According to r²SCAN with hybrid band edges, the amorphous Pr0.6Al0.4O1.5/GaN heterojunction (remark: a learned potential made the glass; 4f levels left out) has a hole barrier height of 0.639 eV.

At the r²SCAN+rVV10 with HSE06 band edges level, hexagonal ZrNi3 (10-10) on cubic PbSe (111), fit 2 (remark: this method failed a lab check: a barrier's change between two metals on one substrate) shows an E_F − E_v at the interface of 0.534 eV.

According to r²SCAN with HSE06 band edges, Ir3Mg/amorphous Al2O3 (remark: a learned potential made the glass; doubtful) has an E_F − E_v at the interface of 4.49 eV.

At the r²SCAN with HSE06 band edges level, In3Zr/amorphous HfO2 (remark: a learned potential made the glass; doubtful) shows an E_F − E_v at the interface of 3.98 eV.